Computed values

The (100) face of ordered GaP0.8As0.2 [Imm2] (3.9 Å slab) was studied in r2SCAN meta-GGA, where its electron affinity equals 3.63 eV. Within PET-MAD-S 1.6 (machine-learned potential), the (100) face of IrCoGeSi [P2_1] (9.4 Å slab) is found to have a surface energy γ of 1.28 J/m^2. The (110) face of CoNiB [Fmmm] (5.3 Å slab) was studied in GGA-PBEsol, where its surface energy γ equals 2.97 J/m^2. Within GGA-PBEsol, MgAu2PbSn2 [R3m] is found to have a density of states within about 0.2 eV of the Fermi energy of 0.418 states/eV per atom.